Simulation summary

| Crystal | Symmetry | Case | Method | Result |
|---|---|---|---|---|
| thiospinel CuTi2S4 | #227 | - | r2SCAN+rVV10 | net magnetization 0.10 μ_B/atom |
| Li2NiF5 | #12 | kelvin: 600 | PBEsol+DMFT on the frontier bands at 600 K, paramagnetic | paramagnetic DMFT energy gap in a low-energy model of the frontier bands 4.9 eV; long-time local moment mz (frontier-band DMFT, PM phase) 2.7 μ_B; single-axis instantaneous local moment (frontier-band DMFT) 2.74 μ_B |
| CaCoF6 | R-3 | - | r2SCAN | calculated smallest direct band-gap energy Eg,dir 1.07 eV |
| KBiF6 | #132 | - | r2SCAN | formation energy from the elements -2.38 eV per atom |